Simulation summary

CdPb15O16 (Cm, monoclinic)
functional: HSE06+D3
enthalpy of formation: -1.0 eV atom⁻¹

BiRbO3 (R-3, rhombohedral)
functional: r²SCAN
enthalpy of formation: -1.3 eV atom⁻¹

Zr32N31 (Pm-3m, cubic), no spin
functional: r²SCAN
enthalpy of formation: -1.9 eV atom⁻¹

ZnDyCsSe3 (Cmcm, orthorhombic)
functional: r²SCAN+rVV10
enthalpy of formation: -1.7 eV atom⁻¹

Ni4U3Si4 (Immm, orthorhombic)
functional: r²SCAN
enthalpy of formation: -0.6 eV atom⁻¹

Bi3Y12SbO28 (C2/m, monoclinic)
functional: r²SCANh
enthalpy of formation: -3.1 eV atom⁻¹

ordered Hg0.25Zn0.75S (I-42m, tetragonal)
functional: r²SCAN+rVV10
enthalpy of formation: -0.8 eV atom⁻¹

RhNb9Se20 (P-1)
functional: r²SCAN+rVV10
enthalpy of formation: -0.9 eV atom⁻¹

ZnZrNb2O8 (P2)
functional: r²SCAN+rVV10
enthalpy of formation: -3.0 eV atom⁻¹

Fe2Ca2O7 (Fd-3m, cubic)
functional: r²SCAN
enthalpy of formation: -2.0 eV atom⁻¹

OsRb4O4 (C2/m, monoclinic)
functional: r²SCAN
enthalpy of formation: -1.4 eV atom⁻¹

defect chalcopyrite ZnGa2Te4 (I-4)
functional: HSE06+D3
enthalpy of formation: -0.4 eV atom⁻¹